Simulation summary

## melt-quenched amorphous C₅₈H₂₃Si₁₃N₆ (2.253 g/cm3)
r2SCAN+rVV10 results
remark: a learned potential made the glass; this method failed its lab check; its conductivities tend to be low
AF thermal conductivity at room temperature: 1.13 W/mK
thermal diffusivity at room temperature: 0.604 mm²/s

## amorphous Hf64Si30Ti6 oxide
r2SCAN+rVV10 results
remark: a learned potential made the glass; this method failed its lab check; its conductivities tend to be low
AF thermal conductivity at room temperature: 0.664 W/mK
thermal diffusivity at room temperature: 0.290 mm²/s

## melt-quenched amorphous 29.9In₂O₃–40.3SnO₂–22.1SiO₂–7.8GeO₂ (mol%)
r2SCAN+rVV10 results
remark: a learned potential made the glass; this method failed its lab check; its conductivities tend to be low
AF thermal conductivity at room temperature: 0.659 W/mK
thermal diffusivity at room temperature: 0.282 mm²/s

## melt-quenched amorphous In₁₀Ge₅S₈₅
r2SCAN+rVV10 results
remark: a learned potential made the glass; this method failed its lab check; its conductivities tend to be low
AF thermal conductivity at room temperature: 0.170 W/mK
thermal diffusivity at room temperature: 0.123 mm²/s